formula	symmetry	case	theory	remark	diffusion activation energy at constant vacancy concentration [eV]
HfC (hafnium carbide)	#225	Co diffusing by the vacancy mechanism, occupying the C lattice site, associated with a missing C atom	DFT (r2SCAN)	this method missed its lab check; a lower path may be missing	2.56
TiC (titanium carbide)	#225	Sb diffusing by the vacancy mechanism, occupying the C lattice site, associated with a missing C atom	DFT (r2SCAN)	this method missed its lab check	2.85
Pd2Si (palladium silicide)	#189	Re diffusing by the vacancy mechanism, occupying the Pd lattice site, associated with a missing Pd atom	PBEsol on r²SCAN geometries	the same calculation in r2SCAN missed its lab check	1.33
WC (tungsten carbide)	#187	Ga diffusing by the vacancy mechanism, occupying the W lattice site, associated with a missing W atom	PBEsol on r²SCAN geometries	the same calculation in r2SCAN missed its lab check	2.74